Computed values

[optB88-vdW] AsCuZn (Cmcm, #63): calculated band gap = 0.0 eV
[DFT-HSE06] Co4Ni (Immm, #71), biaxial ε∥ = +2.4%, (100) plane: calculated band gap = 0.0 eV